Calculated properties

Bi1 O1 S1 (space group Cmce) by HSE => theoretical smallest direct band-gap energy Eg,dir 1.43 eV, theoretical SOC-corrected band gap 0.47 eV
BaCu2Ge (barium copper germanide) (space group P63/mmc) by r²SCAN => G 23 GPa, elastic modulus 62 GPa
MgZnS2 (magnesium zinc sulfide) (space group P-4m2) by r²SCAN+rVV10 => density 3.06 g/cm^3, energy relative to competing phases 44 meV/atom, atomization energy per atom 3.70 eV atom⁻¹
MnNiAl2 (space group P4/mmm), double counting: fixed, kelvin: 600 by r²SCAN+DMFT at 600 K with a fixed double counting => percentage of magnetic-ion-derived states at the poorer edge of the DMFT gap Eg, reported as 0 if Eg is zero or set by a wide band 0.00 %